Compound  Space group  System  Functional  Remark  Result
cubic InP  F4̄3m, No. 216  in tension along [211], other stresses relaxed  GGA-PBEsol  the same calculation in r2SCAN missed its lab check  tensile σ_ideal (first true-stress peak) 12.5 GPa
uncovered (111) face of aluminum  -  Cl atom (bonded to Al of the surface) of reacted HCl (split into Cl (on Al) and H (on Al)), coverage 0.91 per nm²  PBEsol ΔSCF on r²SCAN+rVV10 geometries  its lab check passed, but had no case like this; other products may be lower  Cl 2p3/2 BE (vs. E_F, one-point calibration to experiment) 198.17 eV
H-transfer step from adsorbed CH₃N(C)CH₃ to the Rh(111) surface, CH₃N(C)CH₃* → CH₃N(C)CH₂* + H*  -  -  rev-vdW-DF2  -  breaking C-H bond distance at the TS 1.53 Å; ν‡ (magnitude of the imaginary frequency, fixed slab) 921 cm^-1; net Bader charge of the adsorbate at the transition state -0.12 e; ZPE correction to the forward barrier -0.18 eV
InGaZnO₄ in a low-density amorphous state at 5.53 g/cm³  -  O vacancy (charge +1; the missing O was bonded to 1 In and 2 Ga; nearest metals Ga at 1.7 Å, In at 1.8 Å, Ga at 2.5 Å, Zn at 3.4 Å and In at 3.4 Å)  HSE  not checked against measurements; a learned potential made the glass  energy of charge state q minus the mean energy of states q−1 and q+1 (q is never stable when positive) 0.18 eV
amorphous SiO₂ with 4.1×10¹⁴ OH/cm²  -  reaction Ru(acac)2(CO)2 → Ru(acac)2(CO)* + CO (Ru(acac)2(CO)2 = bis(acetylacetonato)dicarbonylruthenium) at a full inhibitor layer of acetic acid (bound by AcOH + OH* → C2H3O2* + H2O; 3.4 per nm²), 1.45 nm² cell, gas at 10 Pa  transition-state theory on rev-vdW-DF2//r²SCAN+rVV10  not checked against measurements; an unconfirmed saddle; crowded by its periodic images; one patch of a glass that a learned potential made; the slab has a lower form; with estimated vibrations  activation energy for reaction out of the adsorbed state from the Arrhenius equation at 250 °C 2.25 eV; log10 of the rate constant from the adsorbed state in s⁻¹ at 250 °C -10.6
polar orthorhombic (Pca21) ZrO2 with Ge on 6.25% of the cation sites  -  (111) film at 0% biaxial strain, one quasi-random Zr30Ge2O64 cell, single domain, axis 1 the long one and 3 along the polarization as counted from fluorite  GGA-PBEsol  not checked against measurements  C11 304 GPa; C22 359 GPa; C33 365 GPa; C23 128 GPa; C13 99 GPa; C12 120 GPa
gas-phase dissociative attachment (e + Se(SiH₃)₂ → SiH₃⁻ + Se(SiH₃))  -  -  r²SCAN-D4//ωB97X-D3(BJ)  not checked against measurements  thermochemical threshold E_th(0 K) 1.85 eV
gaseous C5Me5⁺  -  triplet, cation of: pentamethylcyclopentadienyl radical  ωB97X-D3(BJ)  -  Hirshfeld charge on each CH₃ group 0.14 e; Hirshfeld charge on each C atom that bears no H 0.06 e; net spin population on each CH₃ unit in the Hirshfeld (stockholder) scheme 0.07; Hirshfeld spin population on each C atom that bears no H 0.33